Calculated properties

compound, symmetry, system, functional, remark, result
ZrC, Fm-3m, "Li migration by the vacancy mechanism, on Zr's site, paired with a vacancy of Zr", optB86b-vdW on r2SCAN geometries, the same calculation in r2SCAN missed its lab check, diffusion activation energy at constant vacancy concentration 1.97 eV
gaseous Rh(CO)3, -, name: tricarbonylrhodium, binary-encounter-Bethe (BEB) theory on G0W0 levels//ωB97X-D3(BJ), not checked against measurements, total electron-impact ionization cross section at 8 eV 0.0291 Å²; total electron-impact ionization cross section at 10 eV 0.520 Å²; total electron-impact ionization cross section at 12 eV 1.45 Å²; total electron-impact ionization cross section at 15 eV 2.72 Å²; total electron-impact ionization cross section at 20 eV 5.42 Å²; total electron-impact ionization cross section at 30 eV 9.98 Å²
α-cristobalite SiO2(101) with a single-silanol density of 4.9 nm⁻², -, "band of the symmetric C-H stretch of CH3 bonded to C (one mode per cell) at the reacting site after the step Hf-O-H* + ZnEt2 → Hf-O-ZnEt* + C2H6 (earlier: HfCl4 binds at O-H and loses Cl as HCl, then H2O replaces the grafted group's Cl with OH, releasing HCl (three times)), A_cell = 1.6 nm²", DFT (PBEsol), such values missed their lab check in r2SCAN+rVV10; another conformer than in r2SCAN+rVV10; the product may have lower forms, vibrational frequency in the harmonic approximation 2935 cm^-1
gaseous SiCl2(OSiH3), -, name: dichloro(siloxo)silicon, binary-encounter-Bethe (BEB) theory on Hartree-Fock orbitals with an ωB97M-V threshold, this method missed its lab check, maximum total electron-impact ionization cross section 13.7 Å²
amorphous Ga-Zn oxide (Ga:Zn = 1:5), -, "O atom (bonded to 2 Ga and 1 Zn at 1.83 to 2.01 Å), defect-free, quenched sample 4", HSE06 on r2SCAN geometries, such values missed their lab check; a learned potential made the glass, ¹⁷O quadrupolar coupling constant C_Q 5.26 MHz
near-interfacial oxygen vacancy in the SiO2/Ge(001) system, -, "0.5 Å into the amorphous SiO2 from interface 1, total charge +1, reaction: Si-H-Ge → Si-Ge + H on a nearby anion", r2SCAN + harmonic transition-state theory, one path at one site in one model; the products have a lower arrangement; only H's modes are counted; no tunnelling; not checked against measurements, reverse H/D kinetic isotope effect at 125 °C 4.5; reverse H/D kinetic isotope effect at 400 °C 2.6
"ZrO2 (orthorhombic, Pca21, polar) with 3.12% of the anions replaced by N and 3.12% by H", -, "stress: 0, cell: Zr32O60N2H2, polarization reversal path: lowest found without constraints, formula units switched: 32", DFT-LDA, not checked against measurements; its saddle is one of uniform reversal, "transition-state energy for polarization switching, relative to the initial polar state 28.9 meV per formula unit"
Ru30Al45C25 (amorphous), -, prepared by the melt-quenching technique, LDA on PBEsol geometries, some light atoms bonded to each other; not fully relaxed; a learned potential made the glass, D(E_F) 0.33 states/(eV atom)
a-HfO2/a-In3GaZn2O8 stack, -, Zn atom (bonded to 4 O at 1.96 to 2.08 Å; 2.0 Å from the defect's centre; 0.1 Å into the amorphous In3GaZn2O8 from the interface) at an O vacancy (charge +2; 0.4 Å into the amorphous HfO2 from the interface) in a stack, r2SCAN ΔSCF on HSE06 geometries, atoms' shifts narrowly missed their lab check; one small model of the interface; includes a wider rearrangement of the stack; atoms move off their sites, Zn 2p core-level shift relative to the same atom in the defect-free structure 0.44 eV
4H-SiC, -, "molybdenum at an interstitial site, 4H polytype, charge +3, spin 3/2, about C3v symmetry, nucleus: Si with 4 C at 1.76 to 2.06 Å and 1 Mo at 2.27 Å, 2.27 Å from the atom with the most spin, mean of 3 alike", HSE06 hybrid DFT, the ground state is unsure, site spin magnetisation (Voronoi-cell integration) 0.054 electrons; N_s↑ − N_s↓ in the atom's PAW sphere -0.004 electrons; integrated p spin density inside the atomic PAW sphere 0.002 electrons; d-orbital spin population in the atom's PAW sphere 0.023 electrons
intermediate in the aqueous cleavage of the Si-O bond of Si-OH at a bridgehead of the cage Si(OSiH2O)3SiH (a cluster model of SiO2) by acid hydrolysis with H3O⁺, -, "3 further explicit waters, etchant at 1 mol/L, associative path; at this point: adduct", B3LYP-D4/C-PCM, -, Si–O distance to the leaving group 1.966 Å
α-Al2O3, R-3c, "C on Al's site next to C on Al's site, charge +3, spin 1/2, about C1 symmetry, nucleus: Al with 6 O at 1.81 to 2.19 Å, 1.9 Å from the atom with the most spin", r2SCAN on HSE06 geometries, -, ²⁷Al quadrupolar coupling constant -4.92 MHz; site spin magnetisation (Voronoi-cell integration) -0.005 electrons
rhombohedral LaAlO3, R-3c, "bismuth at the aluminum position, ground-state configuration in each charge state", r2SCAN meta-GGA, "rough, as the host's stress is far from linear; not checked against measurements", "algebraically smallest eigenvalue of P_ij, the elastic dipole tensor, in the 0 charge state (positive if the crystal expands) 27.8 eV; middle principal value of the elastic dipole tensor P_ij at q = 0 (positive = expands the crystal) 44.7 eV; highest principal component of the elastic dipole tensor, P_max (charge state 0, positive for expansion of the host) 44.7 eV"
WSi2, I4/mmm, V_W–V_Si complex, r2SCAN + transition-state theory with r2SCAN vibrations, "this method missed its lab check on diffusion in compounds; a lower path may exist; uses lower magnetic states in which it wasn't relaxed; an unusually large prefactor, for which the harmonic approximation is untested", "log10(D_defect,c / cm² s⁻¹) at 300 °C -49.4"
"W(110) surface reaction step WO2Cl2(s) + Si(CH3)3(s) → WO2Cl(s) + SiCl(CH3)3(s), with (s) denoting an adsorbed surface species", -, -, RPBE//rev-vdW-DF2, this method puts whole depositions too far uphill; a pose with a barely broken bond is lower, reaction energy with each species adsorbed separately 0.16 eV
MgZnSe2, P-4m2, "gold at the zinc position, ordered alloy, chemical potentials referenced to the elemental phases", r2SCAN+rVV10 with HSE06 band edges, not checked against measurements, formation energy ΔE_f with the Fermi level at the center of the bandgap 2.43 eV; thermodynamically stable charge state at E_F = E_VBM + E_g/2 -1 e
2H-WSe2, P63/mmc, "complex of nitrogen at the selenium position and niobium at the tungsten position, 2H polytype, at the measured lattice, charge -1, Cs symmetry, local vibrational mode: the 2nd highest of 3", r2SCAN meta-GGA, -, mode kinetic energy fraction on the defect N 0.96; vibration angle of the defect's N atom with respect to the c-axis 79 deg
"Si(OH)3-OSi(OH)3 + H2O (aq), TS3 of Si-O cleavage, SiO2 cluster model", -, "6 further explicit waters, in pure water, associative path; at this point: H transfer", B3LYP-D4/C-PCM, -, Si–O distance to the leaving group 1.881 Å; imaginary frequency magnitude 517 cm^-1
zinc-blende GaP, F-43m, "hafnium at the gallium position, charge -1, spin 1, about C3v symmetry, nucleus: Ga with 4 P at 2.34 to 2.37 Å, 3.91 Å from the atom with the most spin, mean of 3 alike", HSE06 hybrid DFT, the isotropic part lacks core polarization, ⁶⁹Ga isotropic hyperfine coupling 131 MHz; dipolar hyperfine coupling T(⁶⁹Ga) (A∥ = A_iso + 2T) 1.56 MHz
a single Rh adatom on bare monoclinic ZrO2(-111), -, unreacted with the surface, DFT (PBEsol), the same calculation in r2SCAN+rVV10 missed its lab check; rests on an intact structure that is metastable against reacting with the surface, "atomic binding energy to the surface, referenced to the atom in vacuum (positive if bound) 3.29 eV"
polar orthorhombic Pca2_1 phase of HfO2 with 12.5% of its cations replaced by La plane by plane in adjacent planes normal to its a axis and 3.12% of its O sites vacant for charge compensation, -, "no applied stress or strain, modeled with a Hf28La4O62 cell", r2SCAN+rVV10, not checked against measurements, a 5.283 Å; unit-cell dimension along the b axis 5.108 Å; c lattice parameter 5.115 Å
Ti(CH3CH(CH3)O)4(g) + HCl(g) → Ti(CH3CH(CH3)O)3Cl(g) + CH3CH(CH3)OH(g), -, -, ωB97M-V//ωB97X-D3(BJ), this method missed its lab check on transition metals' reaction enthalpies, Δ_rH(298 K) -27.0 kJ mol⁻¹; ΔG of reaction at 100 °C and 1 bar -41.3 kJ mol⁻¹; ΔG of reaction at 200 °C and 1 bar -45.8 kJ mol⁻¹; ΔG of reaction at 300 °C and 1 bar -50.2 kJ mol⁻¹; ΔG of reaction at 400 °C and 1 bar -54.8 kJ mol⁻¹
amorphous InGaO_x (In/Ga = 1/1), -, "Ga atom (bonded to 4 O; to 5 O without the defect; 2.55 Å from the defect) at an O vacancy (charge 0; the missing O was bonded to 1 In and 2 Ga; nearest metals Ga at 1.5 Å, In at 1.6 Å, Ga at 2.6 Å, Ga at 3.3 Å and In at 3.4 Å)", r2SCAN meta-GGA, not checked against measurements; a learned potential made the glass; with the core hole its sign may differ, initial-state contribution to the Ga 1s binding energy shift from the average over Ga atoms in the defect-free film 0.35 eV; change in the atom's initial-state Ga 1s binding energy on introducing the defect 0.37 eV
β-ZrF4(100) with one extra ZrF4 unit, -, "added Zr atom (originally bonded to 6 F) carrying 3 tfac (the surface has 3 F fewer; tfac = trifluoroacetylacetonate), A = 1.54 nm² per surface cell", r2SCAN+rVV10, crowded by its periodic images, "q_Bader(Zr) 2.82 e; total Bader charge of the ligands -1.85 e; outward shift of the Zr atom 0.40 Å; smallest bond length linking the zirconium atom to the surface 2.11 Å; CN of Zr to the surface (remaining bonds, excluding ligands) 3"